Relaxed structures from a DFT study of Rh(CH2CHCH2)(CO)2 adsorbed on Rh(211) precovered with 7.5 NH per nm²

They can include metastable forms and reference structures, such as a clean host or a free molecule. Learned potentials proposed many of the starting structures, and made any amorphous part.

A slab (C5H13N8O2Rh73), relaxed in rev-vdW-DF2 with the first 36 atoms held:
101
Lattice="10.4379 0 0 -2.0876 10.227 0 0 0 27.5" pbc="T T F"
Rh 9.394 0.852 6
Rh 7.307 2.557 6
Rh 5.219 4.261 6
Rh 3.131 5.966 6
Rh 1.044 7.67 6
Rh -1.044 9.375 6
Rh 3.479 0 6.778
Rh 1.392 1.704 6.778
Rh -0.696 3.409 6.778
Rh 7.654 5.114 6.778
Rh 5.567 6.818 6.778
Rh 3.479 8.523 6.778
Rh 5.915 0.852 7.556
Rh 3.827 2.557 7.556
Rh 1.74 4.261 7.556
Rh -0.348 5.966 7.556
Rh 8.002 7.67 7.556
Rh 5.915 9.375 7.556
Rh 0 0 8.334
Rh 8.35 1.704 8.334
Rh 6.263 3.409 8.334
Rh 4.175 5.114 8.334
Rh 2.088 6.818 8.334
Rh 0 8.523 8.334
Rh 2.436 0.852 9.112
Rh 0.348 2.557 9.112
Rh 8.698 4.261 9.112
Rh 6.611 5.966 9.112
Rh 4.523 7.67 9.112
Rh 2.436 9.375 9.112
Rh 6.959 0 9.89
Rh 4.871 1.704 9.89
Rh 2.783 3.409 9.89
Rh 0.696 5.114 9.89
Rh -1.392 6.818 9.89
Rh 6.959 8.523 9.89
Rh 9.394 0.865 10.628
Rh 7.313 2.544 10.632
Rh 3.131 5.965 10.645
Rh 1.047 7.665 10.65
Rh -1.039 9.377 10.635
Rh 5.216 4.259 10.651
Rh 3.482 0.008 11.406
Rh 1.398 1.708 11.403
Rh 7.642 5.104 11.425
Rh 5.554 6.82 11.449
Rh 3.484 8.52 11.401
Rh 9.741 3.395 11.466
Rh 3.822 2.55 12.234
Rh 1.756 4.252 12.201
Rh -0.351 5.952 12.162
Rh 7.985 7.655 12.196
Rh 5.913 9.401 12.17
Rh 5.894 0.83 12.253
Rh 8.318 1.718 12.986
Rh 6.28 3.398 12.98
Rh 4.197 5.089 12.989
Rh -0.015 8.463 12.988
Rh 8.299 10.214 12.959
Rh 2.059 6.718 13.051
Rh 8.631 4.244 13.793
Rh 4.589 7.661 13.835
Rh 0.277 2.552 13.867
Rh 6.587 5.968 13.898
Rh 2.459 9.32 13.861
Rh 2.414 0.816 13.99
Rh 9.027 6.896 14.541
Rh 7.056 8.561 14.522
Rh 7.021 0.086 14.556
N 0.543 0.776 14.634
Rh 5.037 1.706 14.646
Rh 0.598 5.142 14.559
N 0.662 9.239 14.648
Rh 2.809 3.555 14.736
N 2.817 7.53 14.651
Rh 5.378 4.191 15.351
N 9.258 5.18 15.449
H 0.281 0.374 15.549
N 3.279 1.77 15.507
N 0.983 3.479 15.503
N 5.333 8.612 15.455
H 2.627 7.236 15.621
H 0.346 8.891 15.568
N 8.436 8.211 15.882
C 6.312 5.749 15.985
C 3.674 4.764 16.108
H 8.114 1.836 16.196
C 7.296 1.12 16.365
H 9.032 4.888 16.41
H 5.128 8.344 16.43
H 3.098 1.524 16.491
H 0.713 3.252 16.47
C 6.012 1.765 16.675
H 8.07 7.792 16.753
O 3.24 5.518 16.922
O 6.595 6.318 16.985
H 7.584 0.333 17.078
C 6.002 3.164 17.11
H 5.287 1.111 17.181
H 6.996 3.567 17.345
H 5.28 3.401 17.9

A slab (C5H13N8O2Rh73), relaxed in rev-vdW-DF2 with the first 36 atoms held:
101
Lattice="10.4379 0 0 -2.0876 10.227 0 0 0 27.5" pbc="T T F"
Rh 9.394 0.852 6
Rh 7.307 2.557 6
Rh 5.219 4.261 6
Rh 3.131 5.966 6
Rh 1.044 7.67 6
Rh -1.044 9.375 6
Rh 3.479 0 6.778
Rh 1.392 1.704 6.778
Rh -0.696 3.409 6.778
Rh 7.654 5.114 6.778
Rh 5.567 6.818 6.778
Rh 3.479 8.523 6.778
Rh 5.915 0.852 7.556
Rh 3.827 2.557 7.556
Rh 1.74 4.261 7.556
Rh -0.348 5.966 7.556
Rh 8.002 7.67 7.556
Rh 5.915 9.375 7.556
Rh 0 0 8.334
Rh 8.35 1.704 8.334
Rh 6.263 3.409 8.334
Rh 4.175 5.114 8.334
Rh 2.088 6.818 8.334
Rh 0 8.523 8.334
Rh 2.436 0.852 9.112
Rh 0.348 2.557 9.112
Rh 8.698 4.261 9.112
Rh 6.611 5.966 9.112
Rh 4.523 7.67 9.112
Rh 2.436 9.375 9.112
Rh 6.959 0 9.89
Rh 4.871 1.704 9.89
Rh 2.783 3.409 9.89
Rh 0.696 5.114 9.89
Rh -1.392 6.818 9.89
Rh 6.959 8.523 9.89
Rh 9.401 0.841 10.648
Rh 7.317 2.568 10.638
Rh 1.035 7.664 10.649
Rh 5.229 4.266 10.658
Rh 3.127 5.956 10.657
Rh -1.046 9.371 10.656
Rh 3.482 0.006 11.408
Rh 1.379 1.699 11.43
Rh 9.729 3.392 11.424
Rh 5.564 6.812 11.39
Rh 3.485 8.519 11.398
Rh 7.631 5.109 11.458
Rh 5.932 0.875 12.191
Rh 3.844 2.557 12.201
Rh 1.732 4.263 12.171
Rh -0.39 5.928 12.2
Rh 7.99 7.663 12.189
Rh 5.914 9.37 12.205
Rh 8.369 1.695 12.997
Rh 6.283 3.361 13.023
Rh 2.06 6.778 13.015
Rh 10.375 0.012 13.079
Rh 4.1 5.04 13.051
Rh -0.021 8.485 13.158
Rh 4.525 7.633 13.714
Rh 2.453 0.874 13.823
Rh 0.299 2.583 13.778
Rh 2.545 9.404 13.782
Rh 8.646 4.204 13.938
Rh 6.563 5.873 13.864
N 1.427 7.985 14.43
Rh 0.679 5.158 14.544
Rh 6.96 8.442 14.516
N -0.862 9.732 14.473
Rh 2.701 3.414 14.578
Rh 9.033 6.73 14.553
Rh 5.031 10.16 14.597
Rh 4.89 1.782 14.726
N 4.744 5.928 14.661
H 1.124 7.639 15.38
N 3.271 10.187 15.445
N 3.084 1.724 15.508
Rh 7.433 2.407 15.466
N 0.929 3.464 15.471
N 7.317 6.768 15.495
H -1.01 9.468 15.456
H 4.534 5.659 15.633
N -0.013 6.413 15.912
C 5.661 3.073 16.047
C 8.445 3.983 15.955
H 0.699 3.203 16.441
H 3.057 9.866 16.4
H 2.81 1.495 16.474
H 7.062 6.502 16.458
H 6.955 9.197 16.457
C 6.033 9.828 16.462
H 9.498 1.278 16.784
O 5.234 3.862 16.829
H -0.351 5.973 16.782
C 8.451 0.969 16.872
O 8.763 4.499 16.981
H 5.278 9.334 17.092
C 7.548 1.787 17.572
H 6.597 1.356 17.899
H 7.899 2.643 18.148

A slab (C5H13N8O2Rh73), relaxed in rev-vdW-DF2 with the first 36 atoms held:
101
Lattice="10.4379 0 0 -2.0876 10.227 0 0 0 27.5" pbc="T T F"
Rh 9.394 0.852 6
Rh 7.307 2.557 6
Rh 5.219 4.261 6
Rh 3.131 5.966 6
Rh 1.044 7.67 6
Rh -1.044 9.375 6
Rh 3.479 0 6.778
Rh 1.392 1.704 6.778
Rh -0.696 3.409 6.778
Rh 7.654 5.114 6.778
Rh 5.567 6.818 6.778
Rh 3.479 8.523 6.778
Rh 5.915 0.852 7.556
Rh 3.827 2.557 7.556
Rh 1.74 4.261 7.556
Rh -0.348 5.966 7.556
Rh 8.002 7.67 7.556
Rh 5.915 9.375 7.556
Rh 0 0 8.334
Rh 8.35 1.704 8.334
Rh 6.263 3.409 8.334
Rh 4.175 5.114 8.334
Rh 2.088 6.818 8.334
Rh 0 8.523 8.334
Rh 2.436 0.852 9.112
Rh 0.348 2.557 9.112
Rh 8.698 4.261 9.112
Rh 6.611 5.966 9.112
Rh 4.523 7.67 9.112
Rh 2.436 9.375 9.112
Rh 6.959 0 9.89
Rh 4.871 1.704 9.89
Rh 2.783 3.409 9.89
Rh 0.696 5.114 9.89
Rh -1.392 6.818 9.89
Rh 6.959 8.523 9.89
Rh 9.391 0.856 10.629
Rh 5.222 4.265 10.641
Rh 3.136 5.978 10.633
Rh -1.047 9.374 10.642
Rh 7.308 2.535 10.659
Rh 1.042 7.664 10.652
Rh 3.49 0.004 11.389
Rh 1.402 1.699 11.424
Rh 9.726 3.397 11.441
Rh 7.641 5.106 11.422
Rh 3.476 8.524 11.412
Rh 5.552 6.823 11.45
Rh 3.84 2.57 12.208
Rh 1.758 4.265 12.191
Rh -0.354 5.955 12.167
Rh 7.983 7.669 12.199
Rh 5.901 9.376 12.176
Rh 5.902 0.826 12.266
Rh 10.403 0.003 13.017
Rh 6.29 3.403 12.975
Rh 4.198 5.086 12.981
Rh 2.041 6.725 13.042
Rh -0.048 8.491 12.976
Rh 8.291 1.706 13.128
Rh 2.445 0.86 13.792
Rh 0.376 2.563 13.828
Rh 8.637 4.292 13.794
Rh 4.539 7.622 13.834
Rh 6.581 5.958 13.896
Rh 2.376 9.3 13.9
N 9.646 1.136 14.45
Rh -1.394 6.902 14.547
Rh 7.014 8.518 14.54
Rh 4.988 1.695 14.642
Rh 0.604 5.126 14.563
N 0.533 9.33 14.639
Rh 4.825 10.212 14.598
Rh 2.809 3.538 14.712
N 2.764 7.513 14.668
Rh 5.375 4.175 15.347
H 9.523 0.828 15.423
N 3.198 1.718 15.419
N 0.997 3.448 15.501
N 9.276 5.189 15.464
N 5.285 8.512 15.479
H 2.571 7.201 15.631
H 0.156 9.043 15.559
N 8.396 8.17 15.884
C 6.342 5.686 16.015
C 3.663 4.744 16.088
H 2.961 1.416 16.375
H 7.936 1.576 16.444
H 9.047 4.901 16.426
H 5.061 8.207 16.439
C 7.043 0.931 16.483
H 0.732 3.213 16.468
C 5.819 1.708 16.71
H 8.058 7.756 16.769
O 3.236 5.493 16.911
O 6.663 6.235 17.013
C 5.935 3.115 17.11
H 7.177 0.103 17.196
H 5.012 1.146 17.202
H 6.964 3.431 17.328
H 5.247 3.431 17.903

A slab (C5H13N8O2Rh73), relaxed in rev-vdW-DF2 with the first 36 atoms held:
101
Lattice="10.4379 0 0 -2.0876 10.227 0 0 0 27.5" pbc="T T F"
Rh 9.394 0.852 6
Rh 7.307 2.557 6
Rh 5.219 4.261 6
Rh 3.131 5.966 6
Rh 1.044 7.67 6
Rh -1.044 9.375 6
Rh 3.479 0 6.778
Rh 1.392 1.704 6.778
Rh -0.696 3.409 6.778
Rh 7.654 5.114 6.778
Rh 5.567 6.818 6.778
Rh 3.479 8.523 6.778
Rh 5.915 0.852 7.556
Rh 3.827 2.557 7.556
Rh 1.74 4.261 7.556
Rh -0.348 5.966 7.556
Rh 8.002 7.67 7.556
Rh 5.915 9.375 7.556
Rh 0 0 8.334
Rh 8.35 1.704 8.334
Rh 6.263 3.409 8.334
Rh 4.175 5.114 8.334
Rh 2.088 6.818 8.334
Rh 0 8.523 8.334
Rh 2.436 0.852 9.112
Rh 0.348 2.557 9.112
Rh 8.698 4.261 9.112
Rh 6.611 5.966 9.112
Rh 4.523 7.67 9.112
Rh 2.436 9.375 9.112
Rh 6.959 0 9.89
Rh 4.871 1.704 9.89
Rh 2.783 3.409 9.89
Rh 0.696 5.114 9.89
Rh -1.392 6.818 9.89
Rh 6.959 8.523 9.89
Rh 9.393 0.863 10.634
Rh 7.309 2.543 10.638
Rh 5.212 4.253 10.65
Rh 3.13 5.962 10.649
Rh -1.038 9.377 10.634
Rh 1.047 7.666 10.653
Rh 3.484 0.006 11.409
Rh 1.398 1.707 11.405
Rh 7.646 5.102 11.41
Rh 5.55 6.825 11.433
Rh 3.482 8.52 11.402
Rh 9.74 3.392 11.466
Rh 3.824 2.549 12.225
Rh 1.757 4.25 12.201
Rh -0.349 5.951 12.165
Rh 7.996 7.667 12.191
Rh 5.909 9.4 12.175
Rh 5.891 0.836 12.259
Rh 8.317 1.714 12.989
Rh 6.283 3.411 13.005
Rh 4.208 5.085 13.006
Rh -0.017 8.46 13
Rh 8.298 10.207 12.97
Rh 2.058 6.718 13.053
Rh 6.599 5.947 13.697
Rh 8.624 4.233 13.809
Rh 4.589 7.637 13.843
Rh 0.287 2.553 13.864
Rh 2.466 9.325 13.871
Rh 2.422 0.821 13.989
Rh 7.038 8.53 14.53
Rh 7.015 0.076 14.554
N 0.549 0.778 14.637
Rh 0.6 5.137 14.558
Rh 9.005 6.868 14.55
Rh 5.061 1.77 14.657
Rh 2.856 3.567 14.741
N 2.81 7.529 14.656
N 0.667 9.243 14.653
N 3.301 1.778 15.501
N 1.018 3.478 15.491
Rh 5.481 4.313 15.488
N 9.259 5.155 15.461
N 5.317 8.596 15.462
H 0.282 0.382 15.553
H 2.613 7.232 15.623
H 0.353 8.894 15.573
N 8.412 8.175 15.892
C 3.658 4.758 16.111
H 8.086 1.828 16.21
C 7.284 1.09 16.368
H 9.047 4.848 16.42
H 5.091 8.352 16.438
H 3.129 1.532 16.487
H 0.756 3.251 16.461
C 6.207 5.667 16.508
C 5.976 1.7 16.657
H 8.07 7.781 16.783
O 3.206 5.489 16.94
H 7.589 0.307 17.081
H 5.262 1.011 17.135
C 5.943 3.073 17.179
O 6.546 6.365 17.378
H 6.916 3.421 17.55
H 5.155 3.259 17.92

A slab (C5H13N8O2Rh73), relaxed in rev-vdW-DF2 with the first 36 atoms held:
101
Lattice="10.4379 0 0 -2.0876 10.227 0 0 0 27.5" pbc="T T F"
Rh 9.394 0.852 6
Rh 7.307 2.557 6
Rh 5.219 4.261 6
Rh 3.131 5.966 6
Rh 1.044 7.67 6
Rh -1.044 9.375 6
Rh 3.479 0 6.778
Rh 1.392 1.704 6.778
Rh -0.696 3.409 6.778
Rh 7.654 5.114 6.778
Rh 5.567 6.818 6.778
Rh 3.479 8.523 6.778
Rh 5.915 0.852 7.556
Rh 3.827 2.557 7.556
Rh 1.74 4.261 7.556
Rh -0.348 5.966 7.556
Rh 8.002 7.67 7.556
Rh 5.915 9.375 7.556
Rh 0 0 8.334
Rh 8.35 1.704 8.334
Rh 6.263 3.409 8.334
Rh 4.175 5.114 8.334
Rh 2.088 6.818 8.334
Rh 0 8.523 8.334
Rh 2.436 0.852 9.112
Rh 0.348 2.557 9.112
Rh 8.698 4.261 9.112
Rh 6.611 5.966 9.112
Rh 4.523 7.67 9.112
Rh 2.436 9.375 9.112
Rh 6.959 0 9.89
Rh 4.871 1.704 9.89
Rh 2.783 3.409 9.89
Rh 0.696 5.114 9.89
Rh -1.392 6.818 9.89
Rh 6.959 8.523 9.89
Rh 9.392 0.861 10.633
Rh 5.22 4.265 10.637
Rh 3.126 5.969 10.642
Rh -1.045 9.38 10.63
Rh 7.307 2.542 10.65
Rh 1.052 7.666 10.652
Rh 3.485 0.002 11.39
Rh 9.737 3.403 11.42
Rh 5.557 6.823 11.445
Rh 3.48 8.522 11.411
Rh 1.391 1.708 11.459
Rh 7.654 5.092 11.453
Rh 3.836 2.563 12.206
Rh 1.755 4.26 12.198
Rh -0.345 5.954 12.173
Rh 7.986 7.66 12.19
Rh 5.917 9.387 12.178
Rh 5.881 0.817 12.273
Rh 10.42 0.01 12.94
Rh 8.287 1.637 13.044
Rh 6.248 3.409 12.951
Rh 4.205 5.099 12.989
Rh 2.065 6.73 13.049
Rh -0.04 8.479 12.983
Rh 2.407 0.852 13.799
Rh 4.583 7.655 13.827
Rh 0.35 2.497 13.858
Rh 8.627 4.262 13.874
Rh 6.598 5.99 13.912
Rh 2.394 9.306 13.901
Rh -1.39 6.905 14.547
Rh 7.124 8.637 14.529
Rh 6.941 0.014 14.612
Rh 4.974 1.694 14.646
N 8.978 2.473 14.647
Rh 0.643 5.142 14.573
N 0.55 9.322 14.638
Rh 2.843 3.536 14.71
N 2.812 7.523 14.669
Rh 5.416 4.183 15.339
N 3.18 1.706 15.413
N 5.39 8.552 15.439
N 1.038 3.454 15.486
N 9.336 5.236 15.505
H 8.768 2.207 15.617
H 2.624 7.204 15.632
H 0.177 9.03 15.557
N 8.431 8.17 15.892
C 6.341 5.734 15.998
C 3.699 4.71 16.108
H 2.935 1.411 16.37
H 5.209 8.25 16.408
H 0.774 3.22 16.453
H 9.133 4.972 16.48
C 6.771 0.714 16.613
C 5.76 1.766 16.751
H 8.065 7.785 16.778
H 7.797 1.035 16.861
O 3.276 5.45 16.942
C 6.147 3.146 17.037
O 6.632 6.286 17.005
H 7.235 3.313 17.062
H 4.42 10.04 17.184
H 4.843 1.442 17.26
H 5.657 3.599 17.907

A slab (C5H13N8O2Rh73), relaxed in rev-vdW-DF2 with the first 36 atoms held:
101
Lattice="10.4379 0 0 -2.0876 10.227 0 0 0 27.5" pbc="T T F"
Rh 9.394 0.852 6
Rh 7.307 2.557 6
Rh 5.219 4.261 6
Rh 3.131 5.966 6
Rh 1.044 7.67 6
Rh -1.044 9.375 6
Rh 3.479 0 6.778
Rh 1.392 1.704 6.778
Rh -0.696 3.409 6.778
Rh 7.654 5.114 6.778
Rh 5.567 6.818 6.778
Rh 3.479 8.523 6.778
Rh 5.915 0.852 7.556
Rh 3.827 2.557 7.556
Rh 1.74 4.261 7.556
Rh -0.348 5.966 7.556
Rh 8.002 7.67 7.556
Rh 5.915 9.375 7.556
Rh 0 0 8.334
Rh 8.35 1.704 8.334
Rh 6.263 3.409 8.334
Rh 4.175 5.114 8.334
Rh 2.088 6.818 8.334
Rh 0 8.523 8.334
Rh 2.436 0.852 9.112
Rh 0.348 2.557 9.112
Rh 8.698 4.261 9.112
Rh 6.611 5.966 9.112
Rh 4.523 7.67 9.112
Rh 2.436 9.375 9.112
Rh 6.959 0 9.89
Rh 4.871 1.704 9.89
Rh 2.783 3.409 9.89
Rh 0.696 5.114 9.89
Rh -1.392 6.818 9.89
Rh 6.959 8.523 9.89
Rh 9.389 0.841 10.66
Rh 7.304 2.553 10.667
Rh 5.21 4.253 10.656
Rh 3.125 5.956 10.658
Rh 1.04 7.666 10.668
Rh -1.053 9.367 10.66
Rh 1.381 1.691 11.396
Rh 9.724 3.39 11.447
Rh 7.642 5.092 11.442
Rh 5.556 6.805 11.393
Rh 3.458 8.506 11.445
Rh 1.378 10.204 11.449
Rh 5.924 0.863 12.156
Rh 3.83 2.527 12.153
Rh 1.708 4.258 12.154
Rh -0.34 5.977 12.156
Rh 8.005 7.641 12.156
Rh 5.884 9.372 12.156
Rh 8.367 1.712 13.056
Rh 6.272 3.431 13.052
Rh 4.157 5.091 13.071
Rh 2.103 6.832 13.061
Rh 0.005 8.541 13.058
Rh 8.332 10.204 13.077
Rh 2.454 0.887 13.768
Rh 0.379 2.581 13.77
Rh 8.699 4.263 13.764
Rh 6.631 6.006 13.763
Rh 4.556 7.7 13.765
Rh 2.438 9.382 13.775
Rh 6.949 0.038 14.612
N 8.923 0.427 14.614
Rh 4.907 1.717 14.594
Rh 2.804 3.436 14.625
N 4.894 3.729 14.598
Rh 0.685 5.145 14.605
N 2.664 5.527 14.583
Rh -1.357 6.816 14.607
Rh 6.983 8.557 14.64
N -1.369 8.829 14.614
N 1.613 1.972 15.203
N 5.789 7.091 15.19
H 9.33 0.911 15.426
H 5.255 4.226 15.426
N 9.335 5.05 15.444
H 3.109 5.927 15.429
H -0.978 9.324 15.427
N 3.076 10.192 15.447
H 5.539 6.808 16.148
H 1.44 1.748 16.191
H 9.055 4.755 16.387
H 2.445 7.672 16.359
H 2.834 9.952 16.415
C 2.586 7.443 17.426
H 0.84 6.178 17.467
H 4.542 8.372 17.483
Rh 3.674 5.584 17.866
C 3 3.82 17.962
O 6.617 4.861 18.047
C 5.501 5.147 17.954
C 1.692 6.546 18.044
C 3.81 7.785 18.044
O 2.567 2.773 18.187
H 1.596 6.517 19.135
H 3.875 7.859 19.135

A slab (H8N8Rh72), relaxed in rev-vdW-DF2 with the first 36 atoms held:
88
Lattice="10.4379 0 0 -2.0876 10.227 0 0 0 27.5" pbc="T T F"
Rh 9.394 0.852 6
Rh 7.307 2.557 6
Rh 5.219 4.261 6
Rh 3.131 5.966 6
Rh 1.044 7.67 6
Rh -1.044 9.375 6
Rh 3.479 0 6.778
Rh 1.392 1.704 6.778
Rh -0.696 3.409 6.778
Rh 7.654 5.114 6.778
Rh 5.567 6.818 6.778
Rh 3.479 8.523 6.778
Rh 5.915 0.852 7.556
Rh 3.827 2.557 7.556
Rh 1.74 4.261 7.556
Rh -0.348 5.966 7.556
Rh 8.002 7.67 7.556
Rh 5.915 9.375 7.556
Rh 0 0 8.334
Rh 8.35 1.704 8.334
Rh 6.263 3.409 8.334
Rh 4.175 5.114 8.334
Rh 2.088 6.818 8.334
Rh 0 8.523 8.334
Rh 2.436 0.852 9.112
Rh 0.348 2.557 9.112
Rh 8.698 4.261 9.112
Rh 6.611 5.966 9.112
Rh 4.523 7.67 9.112
Rh 2.436 9.375 9.112
Rh 6.959 0 9.89
Rh 4.871 1.704 9.89
Rh 2.783 3.409 9.89
Rh 0.696 5.114 9.89
Rh -1.392 6.818 9.89
Rh 6.959 8.523 9.89
Rh 9.393 0.86 10.644
Rh 7.31 2.552 10.64
Rh 5.217 4.258 10.632
Rh 3.134 5.965 10.642
Rh -1.046 9.371 10.648
Rh 1.042 7.667 10.658
Rh 3.471 0.001 11.415
Rh 1.39 1.7 11.413
Rh 7.647 5.104 11.402
Rh 5.554 6.822 11.426
Rh 3.487 8.513 11.405
Rh 9.736 3.393 11.457
Rh 5.888 0.815 12.192
Rh 3.822 2.554 12.192
Rh 1.747 4.25 12.183
Rh -0.347 5.956 12.174
Rh 7.991 7.667 12.208
Rh 5.916 9.39 12.178
Rh 8.318 1.709 13.011
Rh 6.267 3.409 13.011
Rh 4.198 5.084 13.003
Rh 2.062 6.726 13.041
Rh -0.025 8.474 13.026
Rh 8.309 10.209 13.015
Rh 6.577 5.901 13.674
Rh 8.61 4.227 13.77
Rh 0.301 2.56 13.862
Rh 4.614 7.618 13.889
Rh 2.474 9.34 13.881
Rh 2.446 0.848 14.159
Rh 6.978 0.08 14.498
Rh 5.045 1.752 14.505
Rh 2.868 3.52 14.563
Rh 0.613 5.146 14.556
Rh 8.983 6.844 14.572
N 2.815 7.524 14.643
Rh 7.021 8.528 14.567
N 0.536 0.799 14.689
N 0.681 9.23 14.684
N 9.259 5.109 15.437
N 1.128 3.513 15.471
N 5.292 8.671 15.495
H 0.19 0.465 15.599
N 3.433 1.904 15.57
H 2.566 7.23 15.597
H 0.431 8.821 15.596
N 8.232 7.954 15.986
H 0.906 3.192 16.423
H 9.038 4.78 16.386
H 5.031 8.442 16.463
H 3.319 1.73 16.577
H 7.817 7.477 16.806
